We ran PET-OMat-S (machine-learned potential) on substitutional aluminum on the nickel site in Fe2Ni (Immm, no. 71) (1 in every 9 substituted) and found that its substitutional energy is -0.7 eV.
We ran AM05 on substitutional arsenic on the silicon site in ordered Si0.125Ge0.875 (P3m1, no. 156) (1 in every 4 substituted) (remark: doubtful: it includes the strain energy of another functional's geometry) and found that its substitutional energy is 0.3 eV.